crystal	space group	theory	result
Fe4BSb2	I4/mcm	r²SCAN	volume 14.4 Å³/atom
Ir$_{7}$Er$_{3}$CaSi$_{7}$	No. 129	r²SCAN	formation energy -1.13 eV/atom